DFT results

intermetallic Fe2Rh3Cu (10-10) surface (P-3m1), 10.8 Å thin film; DFT (PBEsol) (remark: doubtful: the cell's symmetry or starting geometry may have kept it from a lower structure); surface energy σ: 2.55 J/m2
intermetallic RhIn4 (0 0 1) surface (P4/mmm), 12.0 Å thin film; r²SCAN+rVV10 (remark: doubtful: it includes the strain energy of another functional's geometry); surface energy σ: 0.77 J/m2
intermetallic PtAl3 (1 0 0) surface (Pnma), 10.2 Å thin film; DFT-LDA (remark: doubtful: it includes the strain energy of another functional's geometry); surface energy σ: 1.72 J/m2
cubic Rb2PdI6 (1 1 1) surface, 12.8 Å thin film; SCAN+rVV10 (remark: doubtful: it includes the strain energy of another functional's geometry); surface energy σ: 0.14 J/m2